Calculated properties

clean TiN (100) facet, reaction Ru(EtCp)(NC4H4) → Ru(EtCp)* + NC4H4* (Ru(EtCp)(NC4H4) = (ethylcyclopentadienyl)(pyrrolyl)ruthenium) at a full inhibitor layer of butanethiol (bound by BuSH → C4H9S* + ½ H2; 5.6 per nm²), 1.78 nm² cell
functional: rev-vdW-DF2//r2SCAN+rVV10
remark: not checked against measurements; from a constrained structure, not a true saddle; the inhibitors move aside, over an unknown barrier; the reference layer relaxed to a lower form
transition-state energy relative to the separated reactants: 6.74 eV
ΔE‡ shift of the TS level by the inhibitor (inhibited − uninhibited, best site on each): 7.02 eV